When Bi2Te3 (P-3m1) (temperature: 600, bands: hse06, doping: 19) is calculated with Boltzmann transport at a constant relaxation time (r²SCAN's bands fitted to HSE06's, with spin-orbit coupling), the CRTA Seebeck coefficient α at 600 K for 10¹⁹ cm⁻³ electron doping is -111 uV/K, the conductivity effective mass m*c for 10¹⁹ cm⁻³ n-type doping at 600 K is 0.18 m0, the n-type complexity factor Nv*K* at 600 K and n = 10¹⁹ cm⁻³ is 1.9, the peak thermoelectric power factor (PF) for electrons at 600 K with a constant relaxation time of 10 fs is 6.8 μW/(cm K²), the maximum n-type power factor along the best axis at 600 K (τ = 10 fs) is 10.3 μW/(cm K²) and the n-type PF_best/PF_worst at 600 K and the optimal doping for the best axis is 1000.